Simulation summary

| Compound | Space group | Case | Method | Remark | Result |
|---|---|---|---|---|---|
| tetragonal Zr8CuRuRh2 | I4/mmm, No. 139 | - | SOGGA11 | - | average volume per atom 20 Å3/atom |
| tetragonal CdNbAu2 | P4/mmm, No. 123 | - | optB86b-vdW | - | average volume per atom 18 Å3/atom |
| monoclinic NiCo5 | P2/m, No. 10 | - | DFT (PBEsol) | - | magnetic moment per atom 1.4 μ_B/atom |
| HfZrB4 | Immm | - | DFT (r2SCAN) | - | E_f -1.1 eV/atom |
| Cu2HgSnSTe3 | Cm | at 4.5 GPa | SG4 | - | calculated bandgap energy 0.0 eV |
| TiMo2Si6 | C222 | - | DFT (LDA) | doubtful: it includes the strain energy of another functional's geometry | E_f -0.6 eV/atom |
| cubic Hf3Te | Pm-3m, No. 221 | - | DFT (PBEsol) | - | average DOS within approximately ±0.2 eV of the Fermi level 0.981 states/eV per atom; Fermi-surface average of vF 3.799 10⁵ m/s; intraband plasma frequency ωp (isotropic average) 4.788 eV; direction-averaged ρλ 10.46 10⁻¹⁶ Ω m² |
| trigonal Al2PAs | P3m1, No. 156 | in the Ga2PAs lattice | HISS | - | lowest zone-centre optic mode frequency (negative when imaginary) 52.32 cm^-1 |
| rhombohedral LaScSe2 | R3m, No. 160 | - | WC | - | average DOS within approximately ±0.2 eV of the Fermi level 0.449 states/eV per atom; Fermi-surface average of vF 3.048 10⁵ m/s |
| orthorhombic HfGe | Cmcm, No. 63 | - | DFT (PBEsol) | - | E_f -0.7 eV/atom |
| CsCl-type ScAg | - | - | PET-OMAD-S (machine-learned potential) | - | GH 32.17 GPa; Young's modulus (Voigt–Reuss–Hill average) 85.75 GPa; elastic tensor component C11 107.4 GPa; elastic tensor component C12 74.56 GPa; elastic tensor component C44 50.31 GPa; maximum zone-centre vibrational frequency of the computational cell 212.7 cm^-1 |
| tetragonal Ti2ZnAl | P4/mmm, No. 123 | - | DFT (r2SCAN) | - | average DOS within approximately ±0.2 eV of the Fermi level 0.879 states/eV per atom; Fermi-surface average of vF 3.035 10⁵ m/s; intraband plasma frequency ωp (isotropic average) 4.144 eV; Drude plasma frequency for light polarized in the basal plane 4.484 eV; ħω_p,c 3.363 eV; direction-averaged ρλ 10.42 10⁻¹⁶ Ω m² |
| AuCu2SbS4 | I-42m | -2% uniaxial strain along [001] | DFT (PBEsol) | - | average DOS within approximately ±0.2 eV of the Fermi level 0.227 states/eV per atom; E_strained − E_unstrained 0.900 meV atom⁻¹; axial stress under uniaxial loading (tensile positive) -0.746 GPa |
| tetragonal InGaAlBN4 | I-4, No. 82 | - | DFT (r2SCAN) | - | average volume per atom 10 Å3/atom |
| orthorhombic Nb8AsP7 | Cmm2, No. 35 | at a pressure of 12 GPa | hybrid DFT (HSE06) | doubtful | calculated bandgap energy 0.2 eV |
| pyrochlore Lu2V2O7 | - | - | MACE-MPA-0 (machine-learned potential) | without LO-TO splitting | top zone-centre optical mode 644 cm^-1 |
| cubic Co7Al | Fm-3m, No. 225 | +1.5% [001] uniaxial strain | DFT (PBEsol) | - | magnetic moment per atom 1.2 μ_B/atom |
| trigonal ZrSi2C3 | P3m1, No. 156 | - | DFT (PBEsol) | - | electron band mass 0.58 m₀ |
| Ca4SbCl5 | Immm | - | hybrid DFT (HSE06) | - | calculated bandgap energy 2.1 eV |
| orthorhombic MoCu3 | Pmmm, No. 47 | - | r2SCAN+rVV10 | - | average volume per atom 12 Å3/atom |
| tetragonal MgPbHg2S4 | I-42m, No. 121 | - | HISS | - | lowest zone-centre optic mode frequency (negative when imaginary) 25.07 cm^-1 |
| AgAl | I41/amd | - | r2SCAN-L | doubtful | Fermi-surface average of vF 8.958 10⁵ m/s |
| hexagonal Mg2CoAl3 | P63/mmc, No. 194 | - | optB86b-vdW | - | average volume per atom 16 Å3/atom |
| trigonal SnGeHfO6 | P312, No. 149 | - | DFT (r2SCAN) | - | average volume per atom 11 Å3/atom |